First-principles data

Q: What does EAM (force field) give for the (11$\bar{2}$0) facet of Ni-Ag-Al compound NiAg$_2$Al$_5$ (R3m, #160) (d$_{slab}$ = 7.1 Å) (remark: doubtful: the cells may differ in a second way, such as a distortion that only some of them made, so their differences needn't come from the stated change)?
A: The surface energy σ is 1.13 J/m².

Q: What does r2SCAN+D3(BJ) give for the (100) surface of SrCuZn3 (Cmcm) (6.0 Å film)?
A: The surface energy σ is 1.04 J/m².

Q: What does LDA give for the (100) facet of CsHO (Pnma, #62) (d$_{slab}$ = 8.8 Å) (remark: doubtful: it includes the strain energy of another functional's geometry)?
A: The surface energy σ is 0.30 J/m².

Q: What does optB88-vdW give for the (010) facet of Ag$_2$SiTe$_3$ (P2$_1$/c, #14) (d$_{slab}$ = 3.6 Å) (remark: doubtful: it includes the strain energy of another functional's geometry)?
A: The surface energy σ is 0.35 J/m².

Task: estimate the AM05 result for the (11-20) surface of Sc4InSnC2 (P-6m2) (5.0 Å film) (remark: doubtful: it includes the strain energy of another functional's geometry).
Answer: surface energy σ 1.62 J/m²

Task: estimate the r2SCAN result for the (100) facet of Ta-Ir-Ni-Zn compound TaIrNiZn (I$\bar{4}$m2, #119) (d$_{slab}$ = 7.8 Å).
Answer: surface energy σ 2.56 J/m²

Q: What does BLYP give for the (110) facet of Mg-Hf-Zr-Zn compound MgHfZrZn (P4mm, #99) (d$_{slab}$ = 8.7 Å) (remark: doubtful: it includes the strain energy of another functional's geometry)?
A: The surface energy σ is 1.19 J/m².

Task: estimate the WC result for the (010) facet of Ti-Ta-Ru compound Ti$_2$TaRu$_3$ (Cmmm, #65) (d$_{slab}$ = 19.5 Å) (remark: doubtful: it includes the strain energy of another functional's geometry).
Answer: surface energy σ 2.54 J/m²

Q: What does rev-vdW-DF2 give for the (10$\bar{1}$0) facet of La-Ir compound La$_2$Ir (P$\bar{3}$m1, #164) (d$_{slab}$ = 14.6 Å) (remark: doubtful: it includes the strain energy of another functional's geometry)?
A: The surface energy σ is 1.00 J/m².

Q: What does PBEsol give for the (101) facet of titanium telluride Ti$_5$Te$_4$ (I4/m, #87) (d$_{slab}$ = 13.8 Å)?
A: The surface energy σ is 1.35 J/m².

Q: What does HISS give for the (001) facet of Ag-In compound AgIn$_4$ (I4/m, #87) (d$_{slab}$ = 4.9 Å) (remark: doubtful: it includes the strain energy of another functional's geometry)?
A: The surface energy σ is 0.47 J/m².

Q: What does PBEsol give for the (010) facet of cobalt nickel silicide CoNi$_3$Si$_4$ (Pmc2$_1$, #26) (d$_{slab}$ = 11.3 Å)?
A: The surface energy σ is 2.97 J/m².